Relaxed structures from a DFT study of Ca on Hf's site in HfZrO4 (P21)

They can include metastable forms and reference structures, such as a clean host or a free molecule. Learned potentials proposed many of the starting structures, and made any amorphous part.

A periodic cell (CaHf15O64Zr16, charge -2), relaxed in HSE06 with forces of up to 0.24 eV/Å left:
96
Lattice="-0.0046 0 10.5321 10.0993 0 5.2652 -0.0023 10.1551 5.266" pbc="T T T"
O 2.246 0.823 2.004
Zr 1.181 2.532 2.447
Zr 3.853 0.022 2.791
O 2.878 3.279 3.356
O 5.231 1.284 3.849
O 0.216 1.274 3.875
O 0.191 6.325 3.86
O 0.181 3.809 4.065
O 2.895 0.724 4.606
O 7.888 0.733 4.561
O 2.881 5.776 4.569
Hf 3.869 2.543 5.094
Hf 1.179 0.009 5.423
Hf 1.183 5.07 5.442
O 2.18 3.249 5.961
O 7.246 3.274 5.964
O 2.215 8.128 6.03
O 4.859 1.283 6.483
O 4.855 6.344 6.473
O 9.802 1.351 6.582
O 4.872 3.813 6.68
O 2.151 0.708 7.199
O 7.193 0.686 7.194
O 2.131 5.706 7.235
O 7.214 5.79 7.196
Zr 1.176 2.538 7.743
Zr 6.25 2.543 7.724
Zr 1.173 7.619 7.703
Zr 6.211 7.631 7.731
Zr 8.949 0.019 8.028
Zr 3.871 0.038 8.093
Zr 3.858 5.08 8.07
Zr 8.92 5.086 8.068
O 2.882 3.277 8.597
O 7.938 3.255 8.599
O 7.861 8.339 8.614
O 2.861 8.355 8.628
O 0.069 1.343 9.029
O 5.334 1.291 9.118
O 0.165 6.358 9.128
O 5.222 6.361 9.12
O 0.192 3.832 9.336
O 5.241 3.828 9.322
O 0.185 8.9 9.306
O 5.225 8.894 9.324
O 3.005 0.82 9.75
O 7.942 0.721 9.824
O 2.859 5.828 9.832
O 7.907 5.808 9.823
Hf 3.872 2.534 10.35
Hf 8.933 2.529 10.361
Hf 3.861 7.636 10.364
Hf 8.935 7.631 10.358
Hf 6.236 0.014 10.686
Hf 1.169 5.104 10.711
Hf 6.227 5.085 10.705
Hf 6.218 10.149 10.703
O 2.207 3.315 11.238
O 7.248 3.28 11.23
O 2.17 8.345 11.248
O 7.215 8.333 11.226
O 4.895 1.291 11.731
O 9.918 1.271 11.713
O 9.897 6.314 11.732
O 4.854 6.353 11.736
O 4.855 8.885 11.937
O 4.893 3.825 11.966
O 9.914 3.795 11.954
O 9.842 8.817 11.971
O 7.225 0.731 12.444
O 2.165 5.814 12.469
O 7.22 5.802 12.458
Zr 6.238 2.547 13.001
Zr 6.227 7.635 12.991
Zr 1.148 7.655 13.009
Zr 3.852 5.079 13.329
Zr 8.916 5.081 13.334
O 7.909 3.289 13.877
O 7.9 8.332 13.883
O 2.856 8.354 13.894
O 5.228 6.35 14.376
O 0.098 8.826 14.473
O 5.237 3.815 14.597
O 5.235 8.902 14.577
O 7.904 5.817 15.096
Hf 8.942 2.516 15.634
Hf 3.861 7.608 15.622
Hf 8.914 7.641 15.61
Ca 1.201 10.129 15.926
Hf 6.227 5.075 15.966
O 7.223 8.348 16.503
O 9.896 6.381 17.015
O 9.934 3.86 17.205
O 4.856 8.902 17.2
O 9.891 8.905 17.161
Zr 8.916 10.153 18.589

A periodic cell (CaHf15O64Zr16, charge -1, net moment 1 μB), relaxed in HSE06 with forces of up to 0.11 eV/Å left:
96
Lattice="-0.0046 0 10.5321 10.0993 0 5.2652 -0.0023 10.1551 5.266" pbc="T T T"
O 2.244 0.822 1.987
Zr 1.178 2.533 2.455
Zr 3.846 0.008 2.797
O 2.871 3.286 3.359
O 5.224 1.275 3.821
O 0.21 1.27 3.878
O 0.195 6.321 3.86
O 0.176 3.807 4.065
O 2.878 0.731 4.619
O 7.897 0.74 4.558
O 2.876 5.782 4.566
Hf 3.87 2.544 5.084
Hf 1.167 0.002 5.425
Hf 1.178 5.067 5.439
O 2.187 3.251 5.973
O 7.247 3.27 5.968
O 2.209 8.132 6.031
O 4.876 1.267 6.448
O 4.852 6.334 6.471
O 9.784 1.356 6.594
O 4.87 3.794 6.684
O 7.181 0.675 7.2
O 2.131 5.7 7.236
O 7.218 5.796 7.192
O 2.186 0.729 7.287
Zr 6.258 2.53 7.716
Zr 1.16 2.568 7.744
Zr 1.167 7.61 7.71
Zr 6.209 7.629 7.729
Zr 8.939 0.018 8.042
Zr 3.864 5.083 8.054
Zr 8.925 5.085 8.061
O 2.89 3.244 8.625
O 7.933 3.256 8.598
O 2.849 8.348 8.632
O 7.85 8.356 8.617
O 0.083 1.345 9.042
O 5.261 1.288 9.103
O 0.167 6.359 9.136
O 5.222 6.359 9.111
O 0.197 3.837 9.332
O 5.258 3.847 9.316
O 0.182 8.906 9.32
O 5.212 8.888 9.327
O 2.928 0.849 9.746
O 7.923 0.737 9.822
O 2.866 5.81 9.827
O 7.91 5.812 9.813
Hf 8.931 2.534 10.36
Hf 3.926 2.647 10.382
Hf 3.855 7.615 10.356
Hf 8.931 7.619 10.354
Hf 6.235 0.007 10.684
Hf 1.168 5.112 10.72
Hf 6.242 5.102 10.704
Hf 6.235 10.134 10.68
O 2.218 3.325 11.248
O 7.24 3.28 11.227
O 7.22 8.325 11.225
O 2.185 8.362 11.264
O 4.854 1.281 11.682
O 9.939 1.276 11.723
O 4.863 6.349 11.732
O 9.901 6.316 11.732
O 9.901 3.801 11.948
O 4.867 8.868 11.93
O 4.888 3.823 11.955
O 9.826 8.807 11.987
O 7.211 0.739 12.44
O 2.175 5.83 12.464
O 7.228 5.804 12.456
Zr 6.247 2.55 13.002
Zr 6.242 7.617 12.997
Zr 1.153 7.653 13.016
Zr 8.915 0.003 13.324
Zr 3.85 5.084 13.335
Zr 8.924 5.086 13.338
Zr 3.938 10.146 13.263
O 7.909 3.289 13.874
O 7.897 8.334 13.893
O 2.86 8.371 13.899
O 5.231 6.347 14.374
O 0.086 8.824 14.472
O 5.238 3.815 14.592
O 5.222 8.911 14.578
O 7.901 5.818 15.092
Hf 8.942 2.527 15.634
Hf 3.86 7.596 15.62
Hf 8.912 7.636 15.62
Hf 6.227 5.07 15.967
Ca 1.117 10.106 15.971
O 7.219 8.353 16.503
O 9.897 6.383 17.02
O 9.939 3.858 17.199
O 4.845 8.899 17.201
O 9.895 8.909 17.172

A periodic cell (CaHf15O64Zr16), relaxed in DD-RSH-CAM with forces of up to 0.11 eV/Å left:
96
Lattice="-0.0046 0 10.5321 10.0993 0 5.2652 -0.0023 10.1551 5.266" pbc="T T T"
Zr 1.115 2.614 2.449
O 2.839 3.296 3.358
O 0.216 1.252 3.813
O 5.273 1.252 3.835
O 0.174 6.288 3.83
O 0.168 3.785 4.053
O 2.834 0.773 4.444
O 2.846 5.812 4.528
O 7.924 0.735 4.561
Hf 3.866 2.533 5.07
Hf 1.182 5.059 5.433
O 2.217 3.266 5.984
O 7.248 3.259 5.993
O 2.206 8.114 6.047
O 4.873 1.231 6.401
O 4.858 6.31 6.431
O 9.844 1.353 6.578
O 4.879 3.766 6.706
O 7.173 0.69 7.204
O 2.146 5.691 7.223
O 7.23 5.812 7.157
O 2.218 0.753 7.267
Zr 6.227 2.502 7.738
Zr 1.183 2.556 7.741
Zr 1.181 7.59 7.703
Zr 6.227 7.582 7.712
Zr 8.938 0.006 8.027
Zr 3.853 5.032 8.052
Zr 8.895 5.08 8.054
Zr 3.983 10.116 8.102
O 7.905 3.273 8.599
O 2.834 8.413 8.631
O 7.802 8.373 8.624
O 2.864 3.23 8.704
O 0.081 1.324 8.998
O 4.991 1.261 9.099
O 5.19 6.343 9.073
O 0.142 6.354 9.109
O 5.27 3.82 9.337
O 0.168 8.905 9.327
O 5.201 8.883 9.335
O 0.189 3.827 9.351
O 7.855 0.794 9.772
O 7.88 5.831 9.78
O 2.829 5.852 9.792
Hf 3.847 7.586 10.343
Hf 8.916 2.524 10.357
Hf 8.902 7.578 10.353
Hf 3.933 2.668 10.484
Hf 1.163 5.12 10.702
Hf 6.245 5.093 10.695
Hf 6.278 10.126 10.681
Hf 1.18 10.153 10.669
O 2.837 0.91 10.779
O 7.231 8.331 11.238
O 7.279 3.322 11.255
O 2.238 3.446 11.33
O 2.246 8.432 11.289
O 5.028 1.332 11.743
O 9.969 1.27 11.666
O 4.878 6.342 11.697
O 9.913 6.3 11.711
O 4.9 8.844 11.934
O 4.908 3.832 11.969
O 9.927 3.791 11.953
O 9.829 8.792 11.999
O 2.45 0.901 12.17
O 7.293 0.763 12.421
O 7.254 5.821 12.433
O 2.201 5.911 12.437
Zr 6.283 2.543 13.003
Zr 1.137 7.647 13.006
Zr 6.263 7.584 13.011
Zr 3.928 10.063 13.182
Zr 3.821 5.078 13.318
Zr 8.928 5.067 13.327
O 7.917 3.306 13.905
O 7.884 8.37 13.901
O 2.787 8.492 13.969
O 5.191 6.333 14.334
O 0.028 8.755 14.44
O 5.212 3.796 14.599
O 5.22 8.891 14.571
O 7.866 5.843 15.064
Hf 8.939 2.508 15.624
Hf 3.848 7.588 15.618
Hf 8.904 7.627 15.606
Ca 1.011 10.001 15.876
Hf 6.232 10.144 15.95
Hf 6.229 5.039 15.952
O 7.244 8.386 16.512
O 9.906 6.387 16.997
O 9.934 3.871 17.216
O 4.876 8.887 17.207
O 9.924 8.905 17.158
Zr 8.917 10.134 18.556

A periodic cell (CaHf15O64Zr16, charge -2), relaxed in DD-RSH-CAM:
96
Lattice="-0.0046 0 10.5321 10.0993 0 5.2652 -0.0023 10.1551 5.266" pbc="T T T"
O 2.278 0.85 1.981
Zr 1.186 2.521 2.452
Zr 3.855 0.009 2.793
O 2.856 3.302 3.374
O 5.216 1.277 3.826
O 0.175 6.314 3.837
O 0.204 1.264 3.852
O 0.16 3.8 4.088
O 7.869 0.751 4.547
O 2.875 0.744 4.588
O 2.86 5.798 4.555
Hf 3.867 2.53 5.097
Hf 1.187 5.053 5.44
O 2.2 3.267 5.979
O 7.266 3.293 5.982
O 2.237 8.15 6.053
O 4.875 1.274 6.462
O 4.873 6.337 6.452
O 9.821 1.343 6.567
O 4.89 3.805 6.705
O 2.172 0.731 7.182
O 7.216 0.71 7.178
O 2.153 5.726 7.218
O 7.236 5.813 7.181
Zr 1.18 2.524 7.744
Zr 6.252 2.527 7.726
Zr 1.179 7.604 7.707
Zr 6.215 7.617 7.733
Zr 8.948 0.007 8.023
Zr 3.867 0.023 8.09
Zr 3.855 5.067 8.069
Zr 8.917 5.072 8.065
O 2.857 3.301 8.614
O 7.916 3.275 8.613
O 2.837 8.383 8.646
O 7.836 8.365 8.629
O 0.052 1.336 9.011
O 5.316 1.278 9.094
O 0.147 6.348 9.105
O 5.205 6.355 9.097
O 5.223 3.82 9.346
O 0.166 8.893 9.323
O 5.207 8.885 9.347
O 0.173 3.822 9.36
O 2.984 0.84 9.724
O 7.926 0.742 9.806
O 2.839 5.848 9.817
O 7.888 5.827 9.806
Hf 3.868 2.523 10.353
Hf 8.929 2.516 10.364
Hf 3.855 7.621 10.368
Hf 8.928 7.614 10.36
Hf 6.242 0.001 10.681
Hf 1.173 5.091 10.712
Hf 6.231 5.073 10.705
Hf 6.221 10.134 10.703
Hf 1.18 10.15 10.686
O 7.268 3.3 11.246
O 7.234 8.353 11.242
O 2.226 3.335 11.255
O 2.188 8.366 11.264
O 4.916 1.285 11.708
O 9.938 1.265 11.693
O 4.873 6.345 11.713
O 9.917 6.306 11.711
O 4.912 3.82 11.992
O 9.931 3.787 11.979
O 9.855 8.803 11.989
O 4.872 8.876 11.961
O 7.249 0.755 12.426
O 7.243 5.825 12.443
O 2.187 5.839 12.456
Zr 6.242 2.534 13.002
Zr 1.148 7.643 13.009
Zr 6.229 7.62 12.995
Zr 3.848 5.067 13.328
Zr 8.913 5.068 13.332
O 7.887 3.311 13.891
O 2.831 8.377 13.91
O 7.878 8.359 13.895
O 5.212 6.34 14.351
O 0.076 8.812 14.483
O 5.219 3.807 14.62
O 5.215 8.895 14.599
O 7.884 5.837 15.08
Hf 8.935 2.503 15.636
Hf 3.858 7.594 15.622
Hf 8.91 7.628 15.608
Ca 1.205 10.113 15.921
Hf 6.232 5.062 15.966
O 7.243 8.368 16.518
O 9.913 6.375 16.994
O 9.953 3.855 17.231
O 4.875 8.897 17.225
O 9.906 8.899 17.18
Zr 8.91 10.139 18.584

A periodic cell (CaHf15O64Zr16, charge -1, net moment 1 μB), relaxed in DD-RSH-CAM:
96
Lattice="-0.0046 0 10.5321 10.0993 0 5.2652 -0.0023 10.1551 5.266" pbc="T T T"
O 2.257 0.831 1.981
Zr 1.184 2.516 2.457
O 2.856 3.302 3.372
O 5.205 1.274 3.795
O 0.181 6.315 3.836
O 0.195 1.266 3.863
O 0.163 3.799 4.078
O 7.88 0.764 4.54
O 2.865 0.743 4.607
O 2.861 5.799 4.551
Hf 3.866 2.531 5.087
Hf 1.183 5.055 5.432
O 2.2 3.265 5.986
O 7.268 3.287 5.98
O 2.23 8.152 6.051
O 4.89 1.249 6.424
O 4.866 6.325 6.451
O 9.798 1.346 6.582
O 4.889 3.786 6.703
O 7.2 0.692 7.181
O 2.149 5.709 7.222
O 7.241 5.82 7.174
O 2.201 0.739 7.282
Zr 6.261 2.513 7.717
Zr 1.167 2.552 7.741
Zr 1.175 7.598 7.71
Zr 6.215 7.618 7.73
Zr 8.938 0.01 8.04
Zr 3.862 5.063 8.048
Zr 8.922 5.072 8.055
Zr 3.838 10.15 8.061
O 2.876 3.242 8.646
O 7.915 3.275 8.607
O 7.825 8.386 8.634
O 2.829 8.371 8.651
O 0.077 1.337 9.029
O 5.237 1.286 9.073
O 0.153 6.355 9.114
O 5.202 6.356 9.086
O 0.184 3.83 9.343
O 5.248 3.848 9.34
O 0.165 8.901 9.34
O 5.195 8.881 9.348
O 2.931 0.838 9.773
O 7.903 0.761 9.8
O 2.852 5.822 9.812
O 7.897 5.835 9.794
Hf 8.927 2.524 10.36
Hf 3.933 2.649 10.393
Hf 3.852 7.601 10.357
Hf 8.928 7.608 10.357
Hf 1.174 5.095 10.716
Hf 6.257 5.099 10.701
Hf 1.173 10.145 10.693
Hf 6.245 10.12 10.671
O 7.256 3.303 11.24
O 7.235 8.343 11.239
O 2.237 3.341 11.262
O 2.208 8.385 11.277
O 4.865 1.273 11.655
O 9.954 1.273 11.705
O 4.882 6.342 11.712
O 9.92 6.306 11.713
O 4.907 3.82 11.972
O 9.918 3.795 11.963
O 9.84 8.796 12.007
O 4.889 8.861 11.951
O 7.237 0.761 12.422
O 7.253 5.824 12.441
O 2.195 5.851 12.448
Zr 6.258 2.535 13.002
Zr 1.157 7.65 13.018
Zr 6.253 7.601 12.999
Zr 3.932 10.131 13.25
Zr 3.845 5.075 13.334
Zr 8.924 5.077 13.336
O 7.892 3.309 13.886
O 2.843 8.388 13.909
O 7.878 8.36 13.907
O 5.215 6.345 14.354
O 0.07 8.812 14.488
O 5.224 3.808 14.609
O 5.205 8.909 14.592
O 7.886 5.837 15.076
Hf 8.947 2.515 15.636
Hf 3.854 7.592 15.621
Hf 8.91 7.626 15.621
Hf 6.234 10.153 15.944
Hf 6.235 5.058 15.965
Ca 1.113 10.084 15.975
O 7.239 8.377 16.516
O 9.918 6.377 17
O 9.96 3.854 17.219
O 4.87 8.893 17.226
O 9.911 8.902 17.188
Zr 8.916 10.145 18.589
